Simulation summary

At the HSE level, La4PtSeS2 in Cmmm (remark: doubtful: it includes the strain energy of another functional's geometry) shows a ΔE relative to the P2/m configuration of -5.113 meV/atom.